film of WC(10-10) on Bi12GeO20(110) / r²SCAN+rVV10 (remark: this method failed a lab check: work of separation) / ideal work of separation: 0.394 J/m^2
Re on InGaAs2(110) / r²SCAN / interfacial energy per unit area (γ_int): 1.30 J/m^2
film of NbSe2(0001) on Bi2O3(010) / r²SCAN+rVV10 (remark: this method failed a lab check: work of separation) / ideal work of separation: 0.300 J/m^2
film of cubic CsPbBr3(110) on CuGaS2(101) / r²SCAN+rVV10 / ideal work of separation: 0.501 J/m^2 / shortest interfacial contact distance: 2.42 Å / interfacial dipole: -0.752 eV
La3Si/a-ZrO2 interface / r²SCAN (remark: a learned potential made the glass; this method failed a lab check: effective work function on HfO₂) / gate electrode EWF: 3.56 eV
Pnma GeSe(100) on Fdd2 Ba3P4(010) / r²SCAN+rVV10 / ideal work of separation: 0.646 J/m^2 / shortest interfacial contact distance: 2.47 Å / interfacial dipole: 1.37 eV
HfSiO4(110) on top of MgF2(100), lattice match 2 / r²SCAN+rVV10 with HSE06 band edges / valence-band edge of HfSiO4 above that of MgF2: 2.63 eV / conduction-band edge of HfSiO4 above that of MgF2: 0.284 eV
Fm-3m SrS(100) on P63/mmc MoTe2(0001) / r²SCAN+rVV10 / ideal work of separation: 0.354 J/m^2 / shortest interfacial contact distance: 3.75 Å / interfacial dipole: -0.285 eV